At the r²SCAN level, Pb3ZrSn2O9 (lead zirconium tin oxide) (#65) shows a mean atomic volume of 13.9 Å³/atom.